Calculated properties

Y/P co-doped tetragonal HfO$_2$ (P42/nmc) with 3.12% Y and 3.12% P on the cation sites, σ = 0, single SQS configuration, Hf$_{30}$YPO$_{64}$ / DFT (LDA) (remark: the same calculation in r2SCAN+rVV10 missed its lab check; the cell is held, and may deform if free) / mean static permittivity (at fixed strain): 41.9 / lowest principal static permittivity (at fixed strain): 25.0 / middle principal static permittivity (at fixed strain): 47.9 / highest principal static permittivity (at fixed strain): 52.8
m-ZrO$_2$ (space group P21/c) with substitutional La at 3.12% and Sc at 3.12% of cation sites plus charge-compensating vacancies at 1.56% of O sites, σ = 0, single SQS configuration, Zr$_{30}$LaScO$_{63}$ / DFT (LDA) / mean static permittivity (at fixed strain): 19.8 / lowest principal static permittivity (at fixed strain): 16.5 / middle principal static permittivity (at fixed strain): 20.7 / highest principal static permittivity (at fixed strain): 22.1
Sr/W co-doped tetragonal Hf$_{0.5}$Zr$_{0.5}$O$_2$ (P42/nmc) with 3.12% Sr and 3.12% W on the cation sites, σ = 0, single SQS configuration, Hf$_{15}$Zr$_{15}$SrWO$_{64}$ / DFT-PBEsol (remark: the same calculation in r2SCAN+rVV10 missed its lab check; linear only in small fields) / mean static permittivity (at fixed strain): 51.7 / lowest principal static permittivity (at fixed strain): 21.9 / middle principal static permittivity (at fixed strain): 55.4 / highest principal static permittivity (at fixed strain): 77.9
yttrium and tungsten co-doped HfO$_2$, monoclinic P21/c polymorph, 12.5% and 6.25% of cation sites respectively, σ = 0, single SQS configuration, Hf$_{26}$Y$_4$W$_2$O$_{64}$ / DFT-PBEsol / mean static permittivity (at fixed strain): 19.6 / lowest principal static permittivity (at fixed strain): 15.7 / middle principal static permittivity (at fixed strain): 20.4 / highest principal static permittivity (at fixed strain): 22.5
monoclinic (P21/c) HfO2 with Ca on 3.12% of the cation sites, compensating vacancies on 1.56% of the O sites and uncompensated vacancies on 3.12% of the O sites, stress-free, one quasi-random Hf31CaO61 cell / DFT-HSE06 (remark: not checked against measurements; only r2SCAN+rVV10 found the lowest electronic state) / mean static permittivity (at fixed strain): 17.7 / mean optical permittivity: 4.73 / lowest principal static permittivity (at fixed strain): 14.6 / middle principal static permittivity (at fixed strain): 18.3 / highest principal static permittivity (at fixed strain): 20.2
tetragonal (P42/nmc) ZrO2 with Y on 6.25% of the cation sites and V on 6.25% of the cation sites, stress-free, one quasi-random Zr28Y2V2O64 cell / r2SCAN+rVV10 (remark: this method missed its lab check) / mean static permittivity (at fixed strain): 36.7 / lowest principal static permittivity (at fixed strain): 22.9 / middle principal static permittivity (at fixed strain): 42.0 / highest principal static permittivity (at fixed strain): 45.4
perovskite CaTiO$_3$ with 1 Bi_Ca and 1 Li_Ca substitutions in 8 formula units, minimum-energy configuration among those sampled, fully optimized, Pm symmetry, a ≤ b ≤ c in pseudocubic notation, monodomain, clamped-cell response at 0 K / DFT-PBEsol (remark: the same calculation in r2SCAN+rVV10 missed its lab check; the perovskite cell's tilts and polarity may come from its cation order; the cell is polar, so this may be a frozen ferroelectric's response; r2SCAN+rVV10 overestimates undoped CaTiO3's permittivity) / mean static permittivity: 132 / static permittivity along a: 191 / static permittivity along b: 149 / static permittivity along c: 54.8
(Na, Nb) co-substituted perovskite CaTiO$_3$ (4 Na on Ca sites and 4 Nb on Ti sites per 8 formula units), single stress-free SQS, space group P1, pseudocubic axes a ≤ b ≤ c, single-domain response at 0 K and constant strain / r2SCAN+rVV10 with PBEsol's Born charges and ε∞ (remark: this method missed its lab check; the perovskite cell's tilts and polarity may come from its cation order; the cell is polar, so this may be a frozen ferroelectric's response; its force constants are noisier than usual; r2SCAN+rVV10 overestimates undoped CaTiO3's permittivity) / mean static permittivity: 132 / static permittivity along a: 163 / static permittivity along b: 116 / static permittivity along c: 118
Al-doped BaTiO$_3$ perovskite with 1 Al on Ti sites and 1 interstitial hydrogen per 8 f.u., minimum-energy configuration among those sampled, fully optimized, P1 symmetry, a ≤ b ≤ c in pseudocubic notation, monodomain, clamped-cell response at 0 K / DFT-PBEsol (remark: the same calculation in r2SCAN+rVV10 missed its lab check; the cell is polar, so this may be a frozen ferroelectric's response) / mean static permittivity: 101 / static permittivity along a: 213 / static permittivity along b: 53.5 / static permittivity along c: 37.5
rock-salt MgO with 1 Zr for Mg and 2 Li for Mg in 16 formula units, lowest arrangement found, stress-free, space group Cm, pseudocubic axes a ≤ b ≤ c, single domain at 0 K and fixed strain / r2SCAN+rVV10 with PBEsol's Born charges and ε∞ (remark: this method missed its lab check; r2SCAN+rVV10 misses the rise in permittivity seen in real (Be,Mg)O films) / mean static permittivity: 11.7 / static permittivity along a: 11.6 / static permittivity along b: 11.9 / static permittivity along c: 11.6
polar Pca2₁ ZrO$_2$ containing Ho on 6.25% of cation sites together with compensating O-site vacancies on 1.56% of O sites, σ = 0, single SQS configuration, Zr$_{30}$Ho$_2$O$_{63}$ / DFT-r2SCAN / mean static permittivity (at fixed strain): 26.0 / static permittivity along the long axis a (at fixed strain): 21.7 / static permittivity along b (at fixed strain): 27.4 / static permittivity along the polar axis c (at fixed strain): 29.0
superlattice of alternating (001) layers of perovskite SrTiO$_3$ and LaScO$_3$, 1/1 superlattice, fully relaxed, space group Pc, pseudocubic axes with a ≤ b, single domain, 0 K, clamped strain / r2SCAN+rVV10 with PBEsol's Born charges and ε∞ (remark: this method missed its lab check; the cell is polar, so this may be a frozen ferroelectric's response; omits the quantum motion that keeps real SrTiO3 non-polar) / mean static permittivity: 45.5 / static permittivity normal to the layers: 36.7 / static permittivity along a: 50.0 / static permittivity along b: 50.0 / static permittivity along c: 36.7
P21/c ZrO$_2$ with N and Cl substituting for 1.56% and 1.56% of the anions respectively, supercell of Zr$_{32}$O$_{62}$NCl, σ$_{ij}$ = 0 for all components / DFT-PBEsol / mean static permittivity (at fixed strain): 21.1 / lowest principal static permittivity (at fixed strain): 17.4 / middle principal static permittivity (at fixed strain): 22.2 / highest principal static permittivity (at fixed strain): 23.9
polar Pca2₁ Hf$_{0.75}$Zr$_{0.25}$O$_2$ containing Sc on 12.5% of cation sites together with compensating O-site vacancies on 3.12% of O sites, σ = 0, single SQS configuration, Hf$_{21}$Zr$_7$Sc$_4$O$_{62}$ / r2SCAN+rVV10 / mean static permittivity (at fixed strain): 25.7 / static permittivity along the long axis a (at fixed strain): 19.6 / static permittivity along b (at fixed strain): 23.8 / static permittivity along the polar axis c (at fixed strain): 33.6
TiO$_2$ in the anatase structure with 1 Ti vacancy accompanying 4 Ti-site P per 12 formula units, most stable configuration found, cell and ions fully relaxed, P1 symmetry, ideal anatase axes (a ≤ b), single-domain response at fixed strain, T = 0 K / DFT (LDA) (remark: the same calculation in r2SCAN+rVV10 missed its lab check; the anatase cell is partly reconstructed) / mean static permittivity: 19.7 / static permittivity along a: 19.4 / static permittivity along b: 24.6 / static permittivity along c: 15.2
Ba,W-codoped polar orthorhombic HfO$_2$ (Pca2₁) with 3.12% Ba and 3.12% W on the cation sites, σ = 0, single SQS configuration, Hf$_{30}$BaWO$_{64}$ / DFT-HSE06 / mean static permittivity (at fixed strain): 23.5 / static permittivity along the long axis a (at fixed strain): 19.9 / static permittivity along b (at fixed strain): 26.0 / static permittivity along the polar axis c (at fixed strain): 24.7
perovskite-phase SrHfO$_3$ with Sn occupying 2 of the Hf sites in 8 formula units, monodomain at 0 K and constant strain, one unstressed quasi-random configuration, SG P21/m, pseudocubic lattice parameters a ≤ b ≤ c / DFT-PBEsol (remark: the same calculation in r2SCAN+rVV10 missed its lab check) / mean static permittivity: 25.4 / static permittivity along a: 27.2 / static permittivity along b: 24.6 / static permittivity along c: 24.5
perovskite (SrZrO$_3$)_8 cell with 1 O missing and Sr occupying 1 of the Zr positions, minimum-energy configuration among those sampled, fully optimized, P1 symmetry, a ≤ b ≤ c in pseudocubic notation, monodomain, clamped-cell response at 0 K / DFT-PBEsol (remark: the same calculation in r2SCAN+rVV10 missed its lab check; the cell is polar, so this may be a frozen ferroelectric's response) / mean static permittivity: 34.3 / static permittivity along a: 32.5 / static permittivity along b: 36.9 / static permittivity along c: 33.6
Tm-doped tetragonal (P42/nmc) ZrO$_2$ with Tm on 6.25% of cation sites and compensating vacancies on 1.56% of O sites, σ = 0, single SQS configuration, Zr$_{30}$Tm$_2$O$_{63}$ / DFT (LDA) (remark: the same calculation in r2SCAN+rVV10 missed its lab check) / mean static permittivity (at fixed strain): 35.7 / lowest principal static permittivity (at fixed strain): 23.1 / middle principal static permittivity (at fixed strain): 40.9 / highest principal static permittivity (at fixed strain): 43.3
Y,P-codoped polar orthorhombic HfO$_2$ (Pca2₁) with 6.25% Y and 6.25% P on the cation sites, σ = 0, single SQS configuration, Hf$_{28}$Y$_2$P$_2$O$_{64}$ / DFT-r2SCAN / mean static permittivity (at fixed strain): 26.0 / static permittivity along the long axis a (at fixed strain): 20.3 / static permittivity along b (at fixed strain): 26.1 / static permittivity along the polar axis c (at fixed strain): 31.6
(Na, Ta) co-substituted perovskite CaTiO$_3$ (1 Na on Ca sites and 1 Ta on Ti sites per 8 formula units), single stress-free SQS, space group P1, pseudocubic axes a ≤ b ≤ c, single-domain response at 0 K and constant strain / r2SCAN+rVV10 with PBEsol's Born charges and ε∞ (remark: this method missed its lab check; the perovskite cell's tilts and polarity may come from its cation order; a very soft mode makes the permittivity uncertain along one axis; the cell is polar, so this may be a frozen ferroelectric's response; its force constants are noisier than usual; r2SCAN+rVV10 overestimates undoped CaTiO3's permittivity) / mean static permittivity: 222 / static permittivity along a: 154 / static permittivity along b: 432 / static permittivity along c: 80.6
La-doped tetragonal (P42/nmc) Hf$_{0.25}$Zr$_{0.75}$O$_2$ with La on 6.25% of cation sites and compensating vacancies on 1.56% of O sites, σ = 0, single SQS configuration, Zr$_{23}$Hf$_7$La$_2$O$_{63}$ / r2SCAN+rVV10 (remark: this method missed its lab check) / mean static permittivity (at fixed strain): 69.1 / lowest principal static permittivity (at fixed strain): 21.1 / middle principal static permittivity (at fixed strain): 60.7 / highest principal static permittivity (at fixed strain): 125.6
perovskite BaTiO3 with 1 La for Ba and 1 Ga for Ti in 8 formula units, one quasi-random cell, stress-free, space group R3m, pseudocubic axes a ≤ b ≤ c, single domain at 0 K and fixed strain / DFT (LDA) (remark: the same calculation in r2SCAN+rVV10 missed its lab check; the cell is polar, so this may be a frozen ferroelectric's response) / mean static permittivity: 150 / static permittivity along a: 150 / static permittivity along b: 150 / static permittivity along c: 150
monoclinic (P21/c) ZrO2 with Tb on 12.5% of the cation sites and compensating vacancies on 3.12% of the O sites, stress-free, one quasi-random Zr28Tb4O62 cell / DFT-HSE06 / mean static permittivity (at fixed strain): 19.3 / lowest principal static permittivity (at fixed strain): 16.8 / middle principal static permittivity (at fixed strain): 19.7 / highest principal static permittivity (at fixed strain): 21.3
polar orthorhombic (Pca21) Hf0.5Zr0.5O2 with Ba on 6.25% of the cation sites and compensating vacancies on 3.12% of the O sites, (111) film at 0% biaxial strain, one quasi-random Hf15Zr15Ba2O62 cell / DFT (LDA) (remark: not checked against measurements) / mean static permittivity (at fixed strain): 23.3 / static permittivity normal to the film (at fixed strain): 23.8 / mean optical permittivity: 5.27 / static permittivity along the long axis a (at fixed strain): 21.0 / static permittivity along b (at fixed strain): 23.6 / static permittivity along the polar axis c (at fixed strain): 25.3
calcium and molybdenum co-doped ZrO$_2$, monoclinic P21/c polymorph, 6.25% and 6.25% of cation sites respectively, σ = 0, single SQS configuration, Zr$_{28}$Ca$_2$Mo$_2$O$_{64}$ / DFT (LDA) / mean static permittivity (at fixed strain): 21.1 / lowest principal static permittivity (at fixed strain): 17.0 / middle principal static permittivity (at fixed strain): 22.3 / highest principal static permittivity (at fixed strain): 23.9
polar Pca2₁ HfO$_2$ containing Ba on 6.25% of cation sites together with compensating O-site vacancies on 3.12% of O sites, (111) film, +2% biaxial strain, one Hf$_{30}$Ba$_2$O$_{62}$ SQS / DFT-PBEsol (remark: not checked against measurements; the polar phase is strongly distorted) / mean static permittivity (at fixed strain): 32.4 / static permittivity normal to the film (at fixed strain): 29.6 / mean optical permittivity: 5.05 / static permittivity along the long axis a (at fixed strain): 23.3 / static permittivity along b (at fixed strain): 29.0 / static permittivity along the polar axis c (at fixed strain): 45.0
Sc-doped tetragonal (P42/nmc) ZrO$_2$ with Sc on 12.5% of cation sites and compensating vacancies on 3.12% of O sites, film constrained in plane to the (111) net of the polar phase, biaxially strained by +2%, own lowest-energy orientation, alloy modeled by one Zr$_{28}$Sc$_4$O$_{62}$ SQS / DFT-PBEsol (remark: the same calculation in r2SCAN+rVV10 missed its lab check; the tetragonal cell is distorted, and is tetragonal only on average) / mean static permittivity (at fixed strain): 46.1 / static permittivity normal to the film (at fixed strain, with its fourfold axis at about 55° to the film's normal): 26.6 / lowest principal static permittivity (at fixed strain): 22.9 / middle principal static permittivity (at fixed strain): 32.3 / highest principal static permittivity (at fixed strain): 83.2
barium and tantalum co-doped HfO$_2$, monoclinic P21/c polymorph, 3.12% and 6.25% of cation sites respectively, σ = 0, single SQS configuration, Hf$_{29}$Ta$_2$BaO$_{64}$ / r2SCAN+rVV10 / mean static permittivity (at fixed strain): 18.5 / lowest principal static permittivity (at fixed strain): 14.9 / middle principal static permittivity (at fixed strain): 19.6 / highest principal static permittivity (at fixed strain): 21.1
perovskite (CaTiO$_3$)_8 cell with 1 O missing and Na occupying 2 of the Ca positions, minimum-energy configuration among those sampled, fully optimized, P1 symmetry, a ≤ b ≤ c in pseudocubic notation, monodomain, clamped-cell response at 0 K / DFT (LDA) (remark: the same calculation in r2SCAN+rVV10 missed its lab check; the perovskite cell's tilts and polarity may come from its cation order; the cell is polar, so this may be a frozen ferroelectric's response; r2SCAN+rVV10 overestimates undoped CaTiO3's permittivity) / mean static permittivity: 106 / static permittivity along a: 82.3 / static permittivity along b: 73.2 / static permittivity along c: 162
perovskite-phase KTaO$_3$ with Nb occupying 4 of the Ta sites in 8 formula units, single special quasirandom structure, zero stress, SG Cc, pseudocubic a ≤ b ≤ c, monodomain, 0 K, clamped / r2SCAN+rVV10 with PBEsol's Born charges and ε∞ (remark: this method missed its lab check; the cell is polar, so this may be a frozen ferroelectric's response; the soft mode is very sensitive to the pseudopotentials) / mean static permittivity: 106 / static permittivity along a: 108 / static permittivity along b: 104 / static permittivity along c: 104
tetragonal (P42/nmc) HfO$_2$ doped with Mg on 3.12% of the cation sites, with compensating vacancies on 1.56% and uncompensated vacancies on 1.56% of the O sites, σ = 0, single SQS configuration, Hf$_{31}$MgO$_{62}$ / DFT (LDA) (remark: the same calculation in r2SCAN+rVV10 missed its lab check; the cell is held, and may deform if free; linear only in small fields; functionals disagree widely; the atoms moved further after the cell was relaxed, which leaves some stress) / mean static permittivity (at fixed strain): 54.1 / lowest principal static permittivity (at fixed strain): 20.1 / middle principal static permittivity (at fixed strain): 67.8 / highest principal static permittivity (at fixed strain): 74.5